formula  space group  case  method  remark  result
hexagonal Ti4SeS  P-6m2  keeping the Hf4SeS lattice  PBEsol  doubtful: the average over energy may be far from the value at the Fermi level itself, and can even change the other way  electronic DOS in a window of about ±0.2 eV centered on the Fermi energy 0.939 states/eV per atom
hexagonal GaV2C  P6_3/mmc  under biaxial strain of +3% in the (0001) plane  r2SCAN  -  electronic DOS in a window of about ±0.2 eV centered on the Fermi energy 0.590 states/eV per atom; E_strained − E_unstrained 20.55 meV/atom; mean in-plane normal stress in the tension-positive convention 8.864 GPa
tetragonal ZnIr2V  P4/mmm  -  LDA  -  electronic DOS in a window of about ±0.2 eV centered on the Fermi energy 0.768 states/eV per atom; mean Fermi speed 4.874 10⁵ m/s
cubic ScLa3O  Pm-3m  -  LDA  -  electronic DOS in a window of about ±0.2 eV centered on the Fermi energy 0.885 states/eV per atom; Hill-averaged shear modulus G_H 36.22 GPa; Hill-averaged Young's modulus 92.20 GPa; C11 114.8 GPa; C12 43.97 GPa; C44 36.76 GPa
rhombohedral SnWS2Se2  R3m  -  SCAN+rVV10  -  electronic DOS in a window of about ±0.2 eV centered on the Fermi energy 0.171 states/eV per atom
rhombohedral In2PbS2Te2  R3m  -  HISS  -  electronic DOS in a window of about ±0.2 eV centered on the Fermi energy 0.258 states/eV per atom
cubic CuAg3  Pm-3m  -  HSE06  -  electronic DOS in a window of about ±0.2 eV centered on the Fermi energy 0.227 states/eV per atom
rhombohedral In4PSb3  R3m  under biaxial strain of -4.5% in the (0001) plane  OFR2  -  electronic DOS in a window of about ±0.2 eV centered on the Fermi energy 0.043 states/eV per atom
Ta4W3Al  Pmmm  -  HSE06  -  electronic DOS in a window of about ±0.2 eV centered on the Fermi energy 0.437 states/eV per atom
NiAs-type SnIr  -  under biaxial strain of +1% in the (11-20) plane  SOGGA  -  electronic DOS in a window of about ±0.2 eV centered on the Fermi energy 0.383 states/eV per atom; mean Fermi speed 7.954 10⁵ m/s; E_strained − E_unstrained 2.314 meV/atom; mean in-plane normal stress in the tension-positive convention 1.838 GPa
tetragonal Ag2Al  I4/mmm  -  HSE06  -  electronic DOS in a window of about ±0.2 eV centered on the Fermi energy 0.190 states/eV per atom; mean Fermi speed 13.45 10⁵ m/s
cubic Ir2Si  Fm-3m  -  HSE06  -  electronic DOS in a window of about ±0.2 eV centered on the Fermi energy 0.607 states/eV per atom; mean Fermi speed 8.170 10⁵ m/s; Hill-averaged shear modulus G_H 44.22 GPa; Hill-averaged Young's modulus 126.1 GPa; C11 522.7 GPa; C12 162.5 GPa
monoclinic Ti2NbZrSi4  Pm  -  r²SCAN+SOC  -  electronic DOS in a window of about ±0.2 eV centered on the Fermi energy 0.443 states/eV per atom
trigonal SnTaHfSe6  P3m1  -  HSE06+D3(BJ)  -  electronic DOS in a window of about ±0.2 eV centered on the Fermi energy 0.230 states/eV per atom
tetragonal HfZrGe2Sb2  P4mm  -  optB86b-vdW  -  electronic DOS in a window of about ±0.2 eV centered on the Fermi energy 0.351 states/eV per atom
FePt2Ni  P4/mmm  -2.25% uniaxial strain along [001], other dimensions held  r²SCAN+rVV10  -  electronic DOS in a window of about ±0.2 eV centered on the Fermi energy 0.591 states/eV per atom; mean Fermi speed 4.333 10⁵ m/s; spin polarisation of the electronic states near the Fermi level -55.79 %; highest spin magnetic moment among all atomic sites 3.421 Bohr magnetons
tetragonal AuMoZr2  P4/mmm  [100]–[001] shear strain: +0.75%  PBEsol  -  electronic DOS in a window of about ±0.2 eV centered on the Fermi energy 0.786 states/eV per atom; mean Fermi speed 3.953 10⁵ m/s; E_strained − E_unstrained 0.113 meV/atom; shear stress 0.270 GPa
tetragonal Co3V2  I4/mmm  -  MS-B86bl  -  electronic DOS in a window of about ±0.2 eV centered on the Fermi energy 0.791 states/eV per atom; spin polarisation of the electronic states near the Fermi level -2.17 %; highest spin magnetic moment among all atomic sites 1.409 Bohr magnetons
trigonal Zr2TaS6  P-3m1  -  r²SCAN+rVV10  -  electronic DOS in a window of about ±0.2 eV centered on the Fermi energy 0.300 states/eV per atom
cubic TaHfBa2O6  Fm-3m  -  PBEsol  -  electronic DOS in a window of about ±0.2 eV centered on the Fermi energy 0.193 states/eV per atom; Hill-averaged shear modulus G_H 96.57 GPa; Hill-averaged Young's modulus 246.8 GPa; C11 366.2 GPa; C12 94.37 GPa; C44 76.62 GPa
CrB-type TaB  -  [100]–[010] shear strain: +1.5%  HSE06  -  electronic DOS in a window of about ±0.2 eV centered on the Fermi energy 0.187 states/eV per atom; mean Fermi speed 7.346 10⁵ m/s; E_strained − E_unstrained 1.997 meV/atom; shear stress 3.832 GPa
WMoSn  I4/mmm  +1% biaxial strain in the (001) plane, other dimensions held  WC  -  electronic DOS in a window of about ±0.2 eV centered on the Fermi energy 0.366 states/eV per atom
orthorhombic PtIrMnV  Pmmm  -  PBEsol  doubtful  electronic DOS in a window of about ±0.2 eV centered on the Fermi energy 0.641 states/eV per atom; mean Fermi speed 4.131 10⁵ m/s; spin polarisation of the electronic states near the Fermi level -19.93 %; Hill-averaged shear modulus G_H 173.5 GPa; Hill-averaged Young's modulus 425.2 GPa; highest spin magnetic moment among all atomic sites 2.252 Bohr magnetons
tetragonal Al2At3  I4_1/amd  keeping the Tl2At3 lattice  HSE06  doubtful: the k-mesh, or the interpolation on it, may be too coarse  electronic DOS in a window of about ±0.2 eV centered on the Fermi energy 0.192 states/eV per atom